First-principles data

gaseous ReI3⁺ (quartet, cation of: rhenium triiodide) was studied in ωB97X-D3(BJ), where its Hirshfeld partial charge on rhenium equals 0.35 e, its Hirshfeld charge per I atom equals 0.22 e, its Hirshfeld N_α − N_β for the Re atom equals 2.52 and its Hirshfeld spin population on each I atom equals 0.16.

gaseous ReO2(NMe2)⁺ (doublet, cation of: (dimethylamido)dioxorhenium) was studied in ωB97X-D3(BJ), where its Hirshfeld partial charge on rhenium equals 0.98 e, its Hirshfeld charge per O atom equals -0.20 e, its net Hirshfeld charge on the dimethylamide ligand equals 0.41 e, its Hirshfeld N_α − N_β for the Re atom equals 0.96, its Hirshfeld spin population on each O atom equals 0.03 and its spin population (Hirshfeld) on N(CH3)2 equals -0.02.

gaseous ReO2Me⁻ (doublet, anion of: methyldioxorhenium) was studied in ωB97X-D3(BJ), where its Hirshfeld partial charge on rhenium equals 0.18 e, its Hirshfeld charge per O atom equals -0.46 e, its Hirshfeld partial charge on the methyl (Me) ligand equals -0.26 e, its Hirshfeld N_α − N_β for the Re atom equals 0.87, its Hirshfeld spin population on each O atom equals 0.03 and its CH3 spin population (Hirshfeld) equals 0.07.

gaseous ReO2(NH2)⁺ (doublet, cation of: amidodioxorhenium) was studied in ωB97X-D3(BJ), where its Hirshfeld partial charge on rhenium equals 1.06 e, its Hirshfeld charge per O atom equals -0.15 e, its Hirshfeld charge of the amido ligand equals 0.25 e, its Hirshfeld N_α − N_β for the Re atom equals 0.93, its Hirshfeld spin population on each O atom equals 0.03 and its Hirshfeld spin on NH2 equals 0.01.

gaseous ReO(NMe2) (name: (dimethylamido)oxorhenium) was studied in ωB97X-D3(BJ), where its Hirshfeld partial charge on rhenium equals 0.28 e, its Hirshfeld partial charge on oxygen equals -0.32 e, its net Hirshfeld charge on the dimethylamide ligand equals 0.04 e, its Hirshfeld N_α − N_β for the Re atom equals 1.88, its Hirshfeld N_α − N_β for the O atom equals 0.04 and its spin population (Hirshfeld) on N(CH3)2 equals 0.08.

gaseous ReO2(OMe) (name: methoxodioxorhenium) was studied in ωB97X-D3(BJ), where its Hirshfeld partial charge on rhenium equals 0.61 e, its Hirshfeld charge on each terminal O atom bonded to the central Re equals -0.30 e and its sum of Hirshfeld atomic charges over the OCH3 ligand equals -0.02 e.

Within ωB97X-D3(BJ), gaseous ReO (name: rhenium monoxide) (remark: a ground state's spin is unsure; lacks the spin-orbit correction) is found to have a Hirshfeld partial charge on rhenium of 0.27 e, a Hirshfeld partial charge on oxygen of -0.27 e, a Hirshfeld N_α − N_β for the Re atom of 2.89 and a Hirshfeld N_α − N_β for the O atom of 0.11.

Within ωB97X-D3(BJ), gaseous ReH3 (name: rhenium trihydride) (remark: a ground state's spin is unsure) is found to have a Hirshfeld partial charge on rhenium of 0.36 e, a minimum Hirshfeld atomic charge q(H) of -0.17 e, a most positive Hirshfeld charge on a single H atom of -0.09 e, a Hirshfeld N_α − N_β for the Re atom of 3.85, a minimum Hirshfeld atomic spin population ρ_s(H) of 0.04 and a highest Hirshfeld spin population among the hydrogen atoms of 0.07.

gaseous ReOF4 (name: tetrafluorooxorhenium) was studied in ωB97X-D3(BJ), where its Hirshfeld partial charge on rhenium equals 0.93 e, its Hirshfeld partial charge on oxygen equals -0.18 e, its Hirshfeld charge per F atom equals -0.19 e, its Hirshfeld N_α − N_β for the Re atom equals 0.79, its Hirshfeld N_α − N_β for the O atom equals -0.04 and its Hirshfeld spin population on each F atom equals 0.06.

gaseous Re(OH)3⁻ (quartet, anion of: trihydroxorhenium) was studied in ωB97X-D3(BJ), where its Hirshfeld partial charge on rhenium equals -0.03 e, its minimum q_Hirshfeld among the OH ligands equals -0.33 e, its maximum Hirshfeld charge among the hydroxo ligands equals -0.32 e, its Hirshfeld N_α − N_β for the Re atom equals 2.66, its minimum Hirshfeld spin population on an OH ligand equals 0.07 and its maximum Hirshfeld spin population on a single hydroxo ligand equals 0.14.